Simulation summary

HSE06 hybrid DFT predicts that Zn₂Mg₂CaSrGe₄ (C222) has a calculated band gap of 0.00 eV.
TM predicts that the (100) surface of LaAuZn2Ge (I4mm) (8.5 Å film) has a calculated band gap of 0.00 eV.
HSE06 hybrid DFT gives a (112̄0)-oriented surface of CaCsSbBr₆ (P312) (7.3 Å film) a calculated band gap of 3.83 eV.
HSE06 hybrid DFT predicts that Zn₅MgSe₄Te₂ (P31m) has a calculated band gap of 2.23 eV.
sX-LDA gives the (11-20) surface of BaZn2Al (R3m) (8.7 Å film) a calculated band gap of 0.00 eV.
r2SCAN+rVV10 gives SnGeSiO₆ (P312) a calculated band gap of 3.07 eV.
HISS predicts that a (010)-oriented surface of Cd₂Rb₂OSe₂ (C2/m) (4.3 Å film) has a calculated band gap of 2.55 eV.
HISS gives TaFr₂OCl₅ (I4mm) a calculated band gap of 4.86 eV.
HSE03 gives a (010)-oriented surface of NaGaO₂ (sodium gallium oxide) (Pna2₁) (3.6 Å film) a calculated band gap of 3.51 eV.
r2SCAN+SOC predicts that the Sr-Sc-In compound SrScIn (P4/nmm) has a calculated band gap of 0.00 eV.
HSE06 hybrid DFT gives a (101̄0)-oriented surface of Ca₆Sn₂O (calcium tin oxide) (P3̄m1) (11.9 Å film) a calculated band gap of 0.57 eV.
HSE06 hybrid DFT predicts that a (110)-oriented surface of Mn-Au-Ga compound MnAu₂Ga (Fm3̄m) (4.5 Å film) has a calculated band gap of 0.00 eV.